InSbS (C2/m), ultrathin sheet, number of layers: 1 / HSE06+D3 / theoretical bandgap energy: 2.6 eV
cubic barium stannate / r2SCAN+rVV10 / theoretical largest energy gap near the Fermi level: 1.679 eV / theoretical electronic gap between occupied and empty levels: 1.679 eV; vs experiment: band gap = 3.0 eV
In2Al2PAs3 (P3m1), (11-20)-oriented surface, 10.3-Å-thick slab / MS-B86bl (remark: doubtful: it includes the strain energy of another functional's geometry) / E_surf: 0.4 J m-2
TaNb2Ge6 (C222) / MACE-MPA-0 (machine-learned potential) (remark: without LO-TO splitting) / maximum zone-center phonon frequency (no LO-TO splitting): 249 cm⁻¹